{"formula": "clean TiN (100) facet", "case": "MoO2Cl2 adsorbed on a full inhibitor layer of isopropanol (bound by iPrOH → C3H7O* + ½ H2; 5.0 per nm²), less one molecule per cell,, surface cell area 1.78 nm²", "xc": "transition-state theory on optB88-vdW//r2SCAN+rVV10", "remark": "not checked against measurements; it binds more strongly between the inhibitors; with estimated vibrations", "Arrhenius activation energy of molecular desorption (400 °C) [eV]": 1.52, "log10 of the rate constant of molecular desorption in s⁻¹ (250 °C)": 4.4, "log10 of the rate constant of molecular desorption in s⁻¹ (400 °C)": 7.7, "log10 of the rate constant of molecular desorption in s⁻¹ (550 °C)": 9.8}
{"formula": "clean copper (111) surface", "case": "reaction [C4H7O2]* + HfCl4 → Cl* + [C4H7O2]HfCl3* at a full inhibitor layer of butanoic acid (bound by nPrCOOH → C4H7O2* + ½ H2; 6.1 per nm²), 1.48 nm² surface unit cell, gas-phase pressure of 10 Pa", "xc": "transition-state theory on optB88-vdW//r2SCAN+rVV10", "remark": "not checked against measurements; from a constrained structure, not a true saddle; the product can fall back, so it assumes a further step that takes 1 s; the top may be a constrained point on the way into the layer; with estimated vibrations", "log10 of the net rate per site in s⁻¹, ignoring competing reactions (150 °C)": -16.6, "log10 of the net rate per site in s⁻¹, ignoring competing reactions (250 °C)": -15.5, "log10 of the net rate per site in s⁻¹, ignoring competing reactions (350 °C)": -15.1}
{"formula": "methylated amorphous SiO2 (a model of SiOCH), with 2.8 Si-CH3 and 1.4 OH per nm², carrying the product of O-H* + CoCp(CO)2 → O-Co(CO)2* + CpH", "case": "reaction Co(CO)2* + H2 → CoH(CO)2* + H* (with that H on an atom that held the fragment), 1.45 nm² surface unit cell, gas-phase pressure of 10 Pa", "xc": "transition-state theory on r2SCAN+rVV10", "remark": "not checked against measurements; one patch of a glass that a learned potential made; the slab may have a lower form; with estimated vibrations", "log10 of the prefactor of the reaction from the adsorbed state in s⁻¹ (250 °C)": 12.7, "log10 of the rate constant of the reaction from the adsorbed state in s⁻¹ (250 °C)": 8.6}
{"formula": "bare Mo(110)", "case": "reaction MoF6 → MoF4* + F* + F* at a full inhibitor layer of butanal (bound by butanal → C4H7O* + ½ H2; 5.9 per nm²), 1.54 nm² cell, gas at 10 Pa", "xc": "transition-state theory on r2SCAN+rVV10", "remark": "not checked against measurements; each molecule is taken to wait as the bound ion; from a constrained structure, not a true saddle; the adsorbed precursor is ionized, so this holds only at about one per cell; the inhibitors move aside, over an unknown barrier; the top may be a constrained point on the way into the layer; with estimated vibrations", "log10 of the net rate per site in s⁻¹, ignoring competing reactions (250 °C)": -4.1, "log10 of the net rate per site in s⁻¹, ignoring competing reactions (400 °C)": -0.7, "log10 of the net rate per site in s⁻¹, ignoring competing reactions (550 °C)": 0.1}
{"formula": "a-HfO2 slab with 6.7 surface OH per nm²", "case": "HfCl4 adsorbed on a full inhibitor layer of methanethiol (bound by MeSH + OH* → CH3S* + H2O; 3.3 per nm²), less one molecule per cell,, surface cell area 1.19 nm²", "xc": "ωB97M-V//r2SCAN+rVV10", "remark": "not checked against measurements; one patch of a glass that a learned potential made", "molecular adsorption energy (negative if bound) [eV]": -1.78}
{"formula": "clean cobalt (0001) surface", "case": "reaction Si(nPr)(OMe)3 → C6H15O3Si* + H* (by C-H scission; Si(nPr)(OMe)3 = trimethoxy(propyl)silane), surface cell area 1.47 nm²", "xc": "rev-vdW-DF2//r2SCAN+rVV10", "remark": "not checked against measurements", "reaction energy (from the separated reactants to the adsorbed products, with the surface annealed) [eV]": -1.09}
{"formula": "pristine cubic TaN(100), distorted", "case": "MoOCl4 adsorbed, 1.54 nm² surface unit cell, gas-phase pressure of 10 Pa", "xc": "transition-state theory on optB88-vdW//r2SCAN+rVV10", "remark": "not checked against measurements; a bond of the adsorbed molecule is much longer than in the gas; a structure isn't fully relaxed; its electronic state is in doubt; the ideal slab's distortion is peculiar to this cell", "log10 of the equilibrium fractional coverage by the intact molecule, ignoring reactions (250 °C)": 0.0}
{"formula": "amorphous Al2O3 with 7.2 OH per nm²", "case": "bis(acetylacetonato)dioxomolybdenum adsorbed on a full inhibitor layer of bis(dimethylamino)dimethylsilane (bound by SiMe2(NMe2)2 + H* → SiC4H12N* + C2H7N; 1.8 per nm²), less one molecule per cell,, 1.11 nm² cell", "xc": "transition-state theory on rev-vdW-DF2//r2SCAN+rVV10", "remark": "not checked against measurements; crowded by its periodic images; one patch of a glass that a learned potential made; the slab has a lower form; with estimated vibrations", "Arrhenius activation energy of molecular desorption (250 °C) [eV]": 1.64, "log10 of the rate constant of molecular desorption in s⁻¹ (150 °C)": 1.9, "log10 of the rate constant of molecular desorption in s⁻¹ (250 °C)": 5.7, "log10 of the rate constant of molecular desorption in s⁻¹ (350 °C)": 8.2}
{"formula": "Si0.5Ge0.5(100) with OH on each dimer's Si and H on its Ge, on alternate sides of the row", "case": "reaction Ge-H* + MoOCl4 → Ge-MoOCl3* + HCl, surface cell area 1.22 nm²", "xc": "optB88-vdW//r2SCAN+rVV10", "remark": "r2SCAN+rVV10 missed its lab check on barriers; one random arrangement of the alloy", "transition-state energy (relative to the separated reactants) [eV]": -0.84}
{"formula": "clean platinum (111) surface", "case": "reaction Hf(OiPr)4 → Hf(OiPr)3* + OiPr* (Hf(OiPr)4 = tetraisopropoxohafnium), surface cell area 1.67 nm²", "xc": "r2SCAN+rVV10", "remark": "this method missed its lab check on barriers; the saddle may be that of another motion", "transition-state energy (relative to the separated reactants) [eV]": -2.19}
{"formula": "clean tungsten (110) surface", "case": "tris(tert-butoxy)(hydroxy)silane adsorbed on a full inhibitor layer of (dimethylamino)trimethylsilane (bound by SiMe3(NMe2) → SiC5H14N* + ½ H2; 2.0 per nm²), surface cell area 1.48 nm²", "xc": "r2SCAN+rVV10", "shortest distance from the molecule's H to an inhibitor's H [Å]": 2.04, "height of the precursor's Si above the undisturbed layer's top heavy atom [Å]": 1.8, "net Bader charge of the adsorbed molecule [e]": -0.01}
{"formula": "clean ruthenium (0001) surface", "case": "reaction RuO4 → RuO3* + O* at a full inhibitor layer of butylphosphonic acid (bound by BuPO3H2 → PC4H10O3* + ½ H2; 5.7 per nm²), less one molecule per cell,, 1.57 nm² surface unit cell, gas-phase pressure of 10 Pa", "xc": "transition-state theory on rev-vdW-DF2//r2SCAN+rVV10", "remark": "not checked against measurements; from a constrained structure, not a true saddle; other bonds change too; the adsorbed precursor is ionized, so this holds only at about one per cell; the rate leaves out the wait in a deeper state, so may be far too fast; the reference layer relaxed to a lower form; the top is only an upper limit; the top may be a constrained point on the way into the layer; with estimated vibrations", "Arrhenius activation energy of the reaction from the adsorbed state (250 °C) [eV]": 0.15}
{"formula": "amorphous Si3N4 with surface densities of 4.3 NH2 and 4.3 NH per nm²", "case": "reaction N-H* + MoCp2H2 → N-MoH(C5H5)2* + H2 (MoCp2H2 = bis(cyclopentadienyl)dihydridomolybdenum) at a full inhibitor layer of acetic acid (bound by AcOH + NH2* → C2H3O2* + NH3; 4.3 per nm²), 1.16 nm² surface unit cell, gas-phase pressure of 10 Pa", "xc": "transition-state theory on HSE06-D3(BJ)//r2SCAN+rVV10", "remark": "not checked against measurements; a spectator ligand has slipped on or left its metal; an unconfirmed saddle; its edge-sharing tetrahedra may be unusually reactive; one patch of a glass that a learned potential made; the slab has a lower form; with estimated vibrations", "Arrhenius activation energy of the reaction from the adsorbed state (250 °C) [eV]": 3.29, "log10 of the rate constant of the reaction from the adsorbed state in s⁻¹ (250 °C)": -20.1, "log10 of the reverse rate constant in s⁻¹ (250 °C)": 0.4, "log10 of the reaction probability per collision (250 °C)": -29.5}
{"formula": "bare Pnma-NiSi(010) (b < a, c)", "case": "MoF6 adsorbed, surface cell area 1.13 nm²", "xc": "RPBE//r2SCAN+rVV10", "remark": "not checked against measurements; a lower, reacted state exists; the adsorbed molecule has a nearly broken bond; the slab has a lower form", "molecular adsorption energy (negative if bound) [eV]": -1.83}
{"formula": "wurtzite ZnO(0001) surface hydroxylated with 5.6 OH/nm² at bridging sites", "case": "reaction O-H* + MoCl5 → O-MoCl4* + HCl, surface cell area 1.08 nm²", "xc": "HSE06-D3(BJ)//r2SCAN+rVV10", "remark": "r2SCAN+rVV10 missed its lab check on barriers; a higher saddle may lie on the way; includes a rearrangement of the surface; the polar slab has an unscreened field; the saddle may be that of another motion", "activation barrier (from the adsorbed state) [eV]": 1.73}
{"formula": "amorphous MoO3 with 4.1 OH per nm² (a model of molybdenum's native oxide)", "case": "reaction Ru(EtCp)2 → C14H17Ru* + H* (by C-H scission; Ru(EtCp)2 = bis(ethylcyclopentadienyl)ruthenium) at a full inhibitor layer of bis(dimethylamino)dimethylsilane (bound by SiMe2(NMe2)2 + H* → SiC4H12N* + C2H7N; 2.0 per nm²), less one molecule per cell,, 1.46 nm² cell", "xc": "rev-vdW-DF2//r2SCAN+rVV10", "remark": "not checked against measurements; from a constrained structure, not a true saddle; one patch of a glass that a learned potential made; the adsorbed precursor is ionized, so this holds only at about one per cell", "activation barrier (from the adsorbed state) [eV]": 1.39}
{"formula": "clean TiSi2(001) with the C54 structure", "case": "reaction MoCl5 → MoCl4* + Cl* at a full inhibitor layer of bis(dimethylamino)dimethylsilane (bound by SiMe2(NMe2)2 → SiC4H12N* + C2H6N*; 1.3 per nm²), surface cell area 1.57 nm²", "xc": "rev-vdW-DF2//r2SCAN+rVV10", "remark": "not checked against measurements; from a constrained structure, not a true saddle; the inhibitors move aside, over an unknown barrier; the slab has a lower form", "transition-state energy (relative to the separated reactants) [eV]": -5.23, "activation barrier (from the adsorbed state) [eV]": 0.22, "shift of the transition-state energy by the inhibitor (inhibited less uninhibited surface, each at its best site) [eV]": 1.57}